First-principles data

Within transition-state theory on PBEsol, a single Ir adatom on Pd(100) (remark: the same calculation in r2SCAN+rVV10 missed its lab check on barriers) is found to have a site-to-site jump frequency per path along the easiest direction at 25 °C of 1.7e-11 s⁻¹, a site-to-site jump frequency per path along the easiest direction at 100 °C of 7.7e-07 s⁻¹, a site-to-site jump frequency per path along the easiest direction at 250 °C of 0.16 s⁻¹ and a site-to-site jump frequency per path along the easiest direction at 400 °C of 140 s⁻¹.

Within transition-state theory on PBEsol with r²SCAN+rVV10's prefactor, a single gold adatom on iridium (111) subjected to 1.5% in-plane biaxial compression (remark: not checked against measurements) is found to have a site-to-site jump frequency per path along the easiest direction at 25 °C of 2.1e+09 s⁻¹, a site-to-site jump frequency per path along the easiest direction at 100 °C of 7.6e+09 s⁻¹ and a site-to-site jump frequency per path along the easiest direction at 250 °C of 3.2e+10 s⁻¹.

a single gold adatom on copper (111) subjected to 1.5% in-plane biaxial compression was studied in transition-state theory on PBEsol with r²SCAN+rVV10's prefactor (remark: not checked against measurements; only a scale, as the barrier is under 3 kT), where its site-to-site jump frequency per path along the easiest direction at 25 °C equals 1.4e+11 s⁻¹, its site-to-site jump frequency per path along the easiest direction at 100 °C equals 2.2e+11 s⁻¹, its site-to-site jump frequency per path along the easiest direction at 250 °C equals 3.5e+11 s⁻¹ and its site-to-site jump frequency per path along the easiest direction at 400 °C equals 4.5e+11 s⁻¹.

an isolated Mn adatom on F-covered Si(111) (F bound 1:1 to the top-layer Si atoms) was studied in transition-state theory on rev-vdW-DF2 with r²SCAN+rVV10's prefactor (remark: the same calculation in r2SCAN+rVV10 missed its lab check on barriers; functionals disagree on its spin; an idealized termination), where its site-to-site jump frequency per path along the easiest direction at 25 °C equals 3.4e+09 s⁻¹, its site-to-site jump frequency per path along the easiest direction at 100 °C equals 1.2e+10 s⁻¹ and its site-to-site jump frequency per path along the easiest direction at 250 °C equals 5.4e+10 s⁻¹.

Within transition-state theory on r²SCAN+rVV10, one adsorbed silver atom on a dimerized Ge(100)-(2×1) surface whose dimer atoms each carry a single hydrogen atom (remark: this method missed its lab check on barriers; it lies within the top layers, so is no ordinary adatom; may depend on the cell and k-mesh) is found to have a site-to-site jump frequency per path along the easiest direction at 25 °C of 3.6e+09 s⁻¹, a site-to-site jump frequency per path along the easiest direction at 100 °C of 1.1e+10 s⁻¹ and a site-to-site jump frequency per path along the easiest direction at 250 °C of 4.3e+10 s⁻¹.

a single Rh adatom on monolayer h-BN was studied in transition-state theory on HSE06//r²SCAN+rVV10 with r²SCAN+rVV10's prefactor (remark: the same calculation in r2SCAN+rVV10 missed its lab check on barriers; only a scale, as the barrier is under 3 kT), where its site-to-site jump frequency per path along the easiest direction at 25 °C equals 2.6e+11 s⁻¹, its site-to-site jump frequency per path along the easiest direction at 100 °C equals 3.5e+11 s⁻¹, its site-to-site jump frequency per path along the easiest direction at 250 °C equals 4.9e+11 s⁻¹ and its site-to-site jump frequency per path along the easiest direction at 400 °C equals 6e+11 s⁻¹.

a single W adatom on 1 ML pseudomorphic Ir/Rh(111) was studied in transition-state theory on RPBE with PBEsol's prefactor (remark: not checked against measurements; the added element's arrangement is assumed), where its site-to-site jump frequency per path along the easiest direction at 25 °C equals 500 s⁻¹, its site-to-site jump frequency per path along the easiest direction at 100 °C equals 46000 s⁻¹, its site-to-site jump frequency per path along the easiest direction at 250 °C equals 8.1e+06 s⁻¹ and its site-to-site jump frequency per path along the easiest direction at 400 °C equals 1.4e+08 s⁻¹.

Within transition-state theory on RPBE with r²SCAN+rVV10's prefactor, a single ruthenium adatom on platinum (111) subjected to 3% in-plane biaxial compression (remark: not checked against measurements) is found to have a site-to-site jump frequency per path along the easiest direction at 25 °C of 6.4e+09 s⁻¹, a site-to-site jump frequency per path along the easiest direction at 100 °C of 2.1e+10 s⁻¹ and a site-to-site jump frequency per path along the easiest direction at 250 °C of 8.3e+10 s⁻¹.

a single Au atom adsorbed on the Al(111) surface at a biaxial tensile strain of 1.5% was studied in transition-state theory on PBEsol with r²SCAN+rVV10's prefactor (remark: not checked against measurements), where its site-to-site jump frequency per path along the easiest direction at 25 °C equals 5e+10 s⁻¹.

Within transition-state theory on rev-vdW-DF2, a single Au adatom supported on a WS2 monolayer sheet (remark: the same calculation in r2SCAN+rVV10 missed its lab check on barriers; the prefactor is assumed, and may be tenfold off; only a scale, as the barrier is under 3 kT) is found to have a site-to-site jump frequency per path along the easiest direction at 25 °C of 6e+11 s⁻¹, a site-to-site jump frequency per path along the easiest direction at 100 °C of 1.2e+12 s⁻¹, a site-to-site jump frequency per path along the easiest direction at 250 °C of 2.9e+12 s⁻¹ and a site-to-site jump frequency per path along the easiest direction at 400 °C of 5e+12 s⁻¹.

Within transition-state theory on RPBE with r²SCAN+rVV10's prefactor, a single gold adatom on tungsten (110) subjected to 1.5% in-plane biaxial compression (remark: not checked against measurements) is found to have a site-to-site jump frequency per path along the easiest direction at 25 °C of 5.4e+08 s⁻¹, a site-to-site jump frequency per path along the easiest direction at 100 °C of 2.4e+09 s⁻¹, a site-to-site jump frequency per path along the easiest direction at 250 °C of 1.3e+10 s⁻¹ and a site-to-site jump frequency per path along the easiest direction at 400 °C of 3.2e+10 s⁻¹.

a single Pb atom adsorbed on Au(100) was studied in transition-state theory on PBEsol with r²SCAN+rVV10's prefactor (remark: the same calculation in r2SCAN+rVV10 missed its lab check on barriers), where its site-to-site jump frequency per path along the easiest direction at 25 °C equals 28 s⁻¹, its site-to-site jump frequency per path along the easiest direction at 100 °C equals 4000 s⁻¹, its site-to-site jump frequency per path along the easiest direction at 250 °C equals 1.1e+06 s⁻¹ and its site-to-site jump frequency per path along the easiest direction at 400 °C equals 2.6e+07 s⁻¹.

an isolated Pb adatom on the bare TiN(100) surface was studied in transition-state theory on rev-vdW-DF2 with r²SCAN+rVV10's prefactor (remark: the same calculation in r2SCAN+rVV10 missed its lab check on barriers; the program warned about an electronic state), where its site-to-site jump frequency per path along the easiest direction at 25 °C equals 1000 s⁻¹, its site-to-site jump frequency per path along the easiest direction at 100 °C equals 68000 s⁻¹, its site-to-site jump frequency per path along the easiest direction at 250 °C equals 7.8e+06 s⁻¹ and its site-to-site jump frequency per path along the easiest direction at 400 °C equals 1.1e+08 s⁻¹.

a single N atom adsorbed on Ag(100) was studied in transition-state theory on PBEsol with r²SCAN+rVV10's prefactor (remark: the same calculation in r2SCAN+rVV10 missed its lab check on barriers), where its site-to-site jump frequency per path along the easiest direction at 25 °C equals 1.3e-06 s⁻¹, its site-to-site jump frequency per path along the easiest direction at 100 °C equals 0.0073 s⁻¹, its site-to-site jump frequency per path along the easiest direction at 250 °C equals 130 s⁻¹ and its site-to-site jump frequency per path along the easiest direction at 400 °C equals 31000 s⁻¹.

a single Ti adatom on monolayer MoS2 under 3% of biaxial tension was studied in transition-state theory on HSE06//r²SCAN+rVV10 with r²SCAN+rVV10's prefactor (remark: the same calculation in r2SCAN+rVV10 missed its lab check on barriers; the program warned about an electronic state; may depend on the cell and k-mesh; functionals disagree on its spin), where its site-to-site jump frequency per path along the easiest direction at 25 °C equals 810000 s⁻¹, its site-to-site jump frequency per path along the easiest direction at 100 °C equals 1.8e+07 s⁻¹, its site-to-site jump frequency per path along the easiest direction at 250 °C equals 6.5e+08 s⁻¹ and its site-to-site jump frequency per path along the easiest direction at 400 °C equals 4.7e+09 s⁻¹.

a single N adatom on Hf(0001) was studied in transition-state theory on r²SCAN+rVV10 with PBEsol's prefactor (remark: this method missed its lab check on barriers; the program warned about an electronic state; the slab's magnetism may be an artefact), where its site-to-site jump frequency per path along the easiest direction at 25 °C equals 8.6e-06 s⁻¹, its site-to-site jump frequency per path along the easiest direction at 100 °C equals 0.041 s⁻¹, its site-to-site jump frequency per path along the easiest direction at 250 °C equals 660 s⁻¹ and its site-to-site jump frequency per path along the easiest direction at 400 °C equals 140000 s⁻¹.